When Si-N bond breaking by HF(aq) plus H3O⁺(aq) in SiCN modeled as a Si(NH2)3-N(CH3)SiH3 cluster (3 extra explicit H2O, [preassociated etchant] = 1 M, associative mechanism) is calculated with LC-ωPBE-D3(BJ)/SMD//B3LYP-D4 (remark: this method missed its lab check), the ΔG(INT1, adduct) at 25 °C relative to separated reactants is -58.7 kJ mol⁻¹, the Gibbs energy ΔG at 25 °C of transition state 2 (2 hydrogen transfers) referenced to infinitely separated reactants is -57.0 kJ mol⁻¹, the Gibbs free energy change from the separated reactants to the second intermediate, an adduct, at 25 °C is -99.6 kJ mol⁻¹ and the Gibbs free energy change for forming the third intermediate (adduct) from the isolated reactants at 25 °C is -101.0 kJ mol⁻¹.
When the removal of one surface atom as GeCl(g) on Cl/Si0.5Ge0.5(100)-p(2×2) (buckled dimers) at 6.5 Cl nm⁻², from the clean surface (1.23 nm^2 surface supercell) is calculated with rev-vdW-DF2//r2SCAN+rVV10 (remark: not checked against measurements; an upper bound; one random arrangement of the alloy), the ΔE_rem (minimum over sites found, any ligands supplied by the surface) is 4.44 eV.
When Mo_i (within the layer) in free-standing single-layer MoSi2N4 is calculated with r2SCAN+rVV10 (remark: the same atoms are lower as another defect; such values missed their lab check), the donor level (1+/0) above Ev is 0.47 eV, the donor ionization energy (1+/0) is 1.43 eV, the (+1/0) charge transition level relative to the vacuum level is -5.00 eV, the acceptor ionization energy (0/1-) is 2.22 eV, the acceptor level (0/1-) below Ec is -0.31 eV and the (0/-1) charge transition level relative to the vacuum level is -3.26 eV.
We ran r2SCAN on HSE06 geometries on Ni_Ge in rutile GeO2 (P42/mnm, tetragonal) (charge -2, spin 1, about D2h symmetry, nucleus: O with 3 Ge at 1.86 to 1.90 Å, 4.38 Å from the atom with the most spin, mean of 2 alike) (remark: in a test radical the isotropic part was over 25% off the all-electron value) and found that its isotropic part of the ¹⁷O hyperfine tensor is -6.15 MHz and its anisotropic part b of the ¹⁷O hyperfine interaction (A∥ = a_iso + 2b) is -0.40 MHz.
When the transition state of the gas-phase abstraction Sc(Me-amd)Cp2 + H → Sc(CH3NC(CH2)NCH3)Cp2 + H2 (doublet path; Me-amd: N,N'-dimethylacetamidinate) is calculated with ωB97X-D3(BJ), the magnitude of ν_imag is 1464 cm^-1, the overall charge on the first reactant's atoms by Hirshfeld (stockholder) partitioning is 0.01 e and the total spin population on the atoms of the first reactant is 0.57.
We ran ωB97M-V/SMD//B3LYP-D4 on the oxidation of SiF3–Ge(GeH3)3 (SiGe model cluster) at the Si–Ge bond by CH3COOOH(aq) (3 additional explicit water molecules, 1 M etchant, stepwise oxidation) (remark: this method missed its lab check; the change with temperature is unreliable; ωB97M-V's barriers for Ge and SiGe are far above those from measured etch rates) and found that its Gibbs free energy barrier at 80 °C (largest rise from the reactants or any preceding minimum) is 65.8 kJ mol⁻¹ and its base-10 logarithm of the per-bond Eyring rate in s⁻¹ at 80 °C and an etchant concentration of 1 mol L⁻¹ is 3.1.
When an O vacancy near the interface of amorphous Al2O3 on SnO(001) (1.7 Å into the amorphous Al2O3 from interface 1, total charge 0, reaction: the O vacancy + H2 → 2 H on its cations) is calculated with HISS (remark: one path at one site in one model; not checked against measurements), the forward activation energy is 0.98 eV, the reverse activation energy is 1.88 eV and the ΔE = E_final − E_initial is -0.91 eV.
When the etch reaction 1/2 Cu2O(s) + HCl(g) + PMe3(g) → CuCl(PMe3)(g) + 0.5 H2O(g) of Cu2O bulk (Pn-3m) is calculated with HSE06-D3(BJ)//r2SCAN+rVV10 (remark: only r2SCAN+rVV10 has a lab check's verdict), the overall reaction energy per atom removed is -0.76 eV.
When Mg_Al-Mg_Al in theta-Al2O3 (lowest-energy structure taken separately for each charge) is calculated with DD-r2SCAN (remark: the pair may not be bound; not checked against measurements), the acceptor ionization energy (0/1-) is 1.87 eV, the linear pressure coefficient of ε(0/-1) − E_VBM is -5 meV/GPa and the ∂(E_CBM − ε(0/-1))/∂P is 50 meV/GPa.
We ran r2SCAN molecular dynamics on the recoil ejection of Ti from the surface of bare TiN(100) modified by 2:1 O-for-N replacement (8.4/nm²) (Ti sitting 0.61 Å below the top atom, 4-fold coordinated to substrate O, one run after a 15.6 eV kick straight out along the normal, lateral cell area 0.71 nm², 0 K) and found that its height gained by the titanium atom after 64.12 fs is 3.56 Å, its height gained by the titanium atom after 80.74 fs is 4.07 Å, its height gained by the titanium atom after 97.58 fs is 4.52 Å, its height gained by the titanium atom after 120.04 fs is 5.06 Å, its height gained by the titanium atom after 142.49 fs is 5.54 Å and its height gained by the titanium atom after 167.75 fs is 6.04 Å.
We ran r2SCAN with half a core hole on an O atom (neighbours Zn at 1.97 Å (which has 4 O), Zn at 2.07 Å (5 O), In at 2.08 Å (5 O), In at 2.29 Å (5 O); 2.93 Å from the defect) at an O vacancy (charge 0; the missing O was bonded to 1 In and 3 Zn; nearest metals Zn at 1.7 Å, Zn at 1.8 Å, In at 2.2 Å, Zn at 2.7 Å and In at 3.0 Å) in amorphous In-Zn oxide (In:Zn = 1:2) (1 eV broadening, energy scale calibrated to ZnO's measured peak) (remark: not checked against measurements; a learned potential made the glass; it may ionize in a larger cell; includes a lasting rearrangement of the glass) and found that its maximum cross-section σ_max of the 1st of 2 O K-edge absorption peaks is 0.71 Mb and its absolute height of the 2nd of 2 peaks in the oxygen K-edge absorption spectrum is 1.09 Mb.
When the removal of one surface atom as AsO(g) on initially bare GaAs(110), after adsorbing 8.9 O per nm² (1.35 nm² cell) is calculated with rev-vdW-DF2//r2SCAN+rVV10 (remark: not checked against measurements; a rebuilt layer, which a real surface needn't reach; an upper bound), the ΔE_rem (minimum over sites found, any ligands supplied by the surface) is 4.22 eV.
When Ge_La-Y_La in A-type La2O3 (charge +1, atom: Ge with 4 O at 1.76 to 1.81 Å, part of the defect) is calculated with HSE06 ΔSCF on r2SCAN geometries (remark: such values missed their lab check), the Ge 2p BE shift referenced to the germanium-on-lanthanum defect with charge +1 is -0.07 eV.
When the reaction CH3OH* → CH3* + OH* on Rh(211) precovered with 2.8 CH2CHCH2 per nm² (1.07 nm² cell) is calculated with rev-vdW-DF2, the TS C···O distance (bond cleavage) is 2.04 Å, the magnitude of the imaginary frequency at the transition state in the rigid-slab approximation is 570 cm^-1, the net QTAIM charge on the adsorbate in the transition state is -0.23 e and the ΔZPE‡ (forward) is -0.13 eV.
When SiF4 adsorbed on bare Ti(0001) (coverage 0.84 per nm², intact) is calculated with r2SCAN+rVV10 (remark: this method missed its lab check; the slab's magnetism is unchecked; the slab's magnetism is probably much exaggerated; at best metastable, as a reacted form is lower in r2SCAN+rVV10), the adsorption energy, defined as E(adsorbate/surface) − E(surface) − E(free adsorbate) is -1.21 eV.
We ran HSE06 on r2SCAN geometries on an O atom (bonded to 3 In and 1 Zn; 3.81 Å from the defect) at an O vacancy (charge +2; the missing O was bonded to 2 In and 2 Zn; nearest metals Zn at 2.1 Å, Zn at 2.2 Å, In at 2.3 Å, In at 2.8 Å and In at 3.3 Å) in amorphous ternary oxide containing indium and zinc in a mole ratio of 1 to 1 (remark: such values missed their lab check; a learned potential made the glass) and found that its ¹⁷O quadrupole coupling constant (C_Q) is -1.74 MHz.
We ran ωB97M-V/SMD//B3LYP-D4 with 12 explicit outer waters on aqueous [Ce(C2H6O2)(H2O)6]³⁺ (square antiprismatic, doublet, ligand bound by 2 alcohol OH, protonated at coordinated alcohol O ×2; ligand, in any protonation state: ethylene glycol) and found that its combined IAO charge of all outer-sphere H2O molecules is 0.74 e.
When α-Ga2O3 (R-3c) with a 3.12% Nb fraction on the Ga sublattice (1.3×10²¹ cm⁻³) (non-SOC calculation, ordered array of neutral impurities, host at its undoped r2SCAN lattice constants) is calculated with LAK on r2SCAN geometries (remark: not checked against measurements), the shift of the valence band maximum on doping, referenced to the host atomic cores is -0.036 eV, the valence-band-edge spectral weight after doping is 97 %, the fraction of the valence band edge state on niobium is 0.1 %, the VB edge exchange splitting (minority spin minus majority spin) is 0.006 eV, the doping-induced conduction band edge shift (aligned at the host cores) is 0.103 eV and the unfolded weight at the conduction band edge Ec is 96 %.
When vacancy-assisted Ca migration in Mo1 N1 (Pnma, orthorhombic) (on the Mo site, paired with a V_Mo, axes b < c < a) is calculated with RPBE on r2SCAN geometries (remark: not checked against measurements; the perfect host can distort, which makes this less sure; a structure wasn't relaxed in its final electronic state), the vacancy–solute binding energy, positive for attraction is 0.67 eV.
When the reaction SiH2Cl2* → SiH2Cl* + Cl* on Si-terminated PtSi(011) (axes b < a < c) precovered with 15.8 Si per nm² (1.58 nm² cell) is calculated with optB88-vdW//rev-vdW-DF2 (remark: the same calculation in rev-vdW-DF2 missed its lab check on clean surfaces' barriers; the search may have missed a lower arrangement of the layer), the forward activation barrier from the adsorbed reactant is 0.56 eV and the energy of the activated complex relative to the reactant in the gas phase is 0.05 eV.
When a single Ir adatom on uncoated ZrN(100) is calculated with rev-vdW-DF2 (remark: the same calculation in r2SCAN+rVV10 missed its lab check on barriers; the program warned about an electronic state), the surface migration energy by the hopping mechanism, easiest direction is 0.725 eV.
We ran one-shot HSE06 on r2SCAN+rVV10 orbitals and geometries on a free-standing (-111) slab of monoclinic (P21/c) HfO2 with 6 cation layers (with 2 H2O taken up on each face, doped with 1 Ti for Hf per 44 Å² cell, dopants in the outermost cation layer) (remark: not checked against measurements; sensitive to the arrangement of H; the k-mesh can miss a band edge) and found that its E_vac − E_VBM at the surface closest to the dopants is 7.39 eV, its IP (far surface) is 7.23 eV, its electron affinity (EA) at the face closest to the dopants is 2.27 eV, its electron affinity χ on the far side of the film is 2.12 eV and its theoretical VBM–CBM gap (counting any surface states) is 5.1 eV.
We ran DD-PBE0 on HSE06 geometries on Fe_Mg in Mg1 O1 (charge -1, spin 3/2, about D2h symmetry, nucleus: Fe with 6 O at 2.22 to 2.23 Å, part of the defect and with the most spin) and found that its spin density integrated over the atom's Voronoi cell is 2.867 electrons.
When the aqueous cleavage of the Ge-Se bond of GeH2(OH)-SeGeH3 (a cluster model of GeSe) by HCl (3 further explicit waters, etchant at 1 mol/L, its parts already together, associative path) is calculated with ωB97M-V/SMD//B3LYP-D4 (remark: this method missed its lab check), the ΔG of the reactant complex vs. separated reactants (25 °C) is 12.8 kJ mol⁻¹, the free energy ΔG of the reaction intermediate referenced to infinitely separated reactants (adduct, 25 °C) is 37.9 kJ mol⁻¹, the Gibbs free energy of TS2 (Ge–Se bond cleavage) relative to the separated reactants at 25 °C is 57.3 kJ mol⁻¹ and the Gibbs free energy of the product complex relative to the separated reactants at 25 °C is 25.5 kJ mol⁻¹.